DFT results

Crystal	Method	Remark	Result
orthorhombic palladium monosilicide	HSE06	not checked against measurements	ballistic conductance per area (across the (001) plane) 0.455 ×10¹⁵ S/m²; ballistic conductance per area (across the (100) plane) 0.613 ×10¹⁵ S/m²; ballistic conductance per area (across the (010) plane) 0.505 ×10¹⁵ S/m²; ballistic conductance per area (across the (110) plane) 0.550 ×10¹⁵ S/m²; ballistic conductance per area (across the (101) plane) 0.582 ×10¹⁵ S/m²; ballistic conductance per area (across the (011) plane) 0.509 ×10¹⁵ S/m²
gaseous MoCl(OiPr)4	ωB97M-V//PBE0-D3(BJ)	-	ground-state spin multiplicity 2
Σ3(55-1)/(117)[1-10] asymmetric tilt GB in diamond cubic Ge	r2SCAN	not checked against measurements; may depend on the cell's size	work of separation to the crystal's plain, relaxed faces 2.17 J/m²
the gas-phase dissociative ionization e⁻ + GeH2(SiH3) → GeH2⁺ (as loosely held pieces) + SiH3 + 2 e⁻	r²SCAN-D4//ωB97X-D3(BJ)	not checked against measurements	thermochemical threshold energy at 0 K 11.08 eV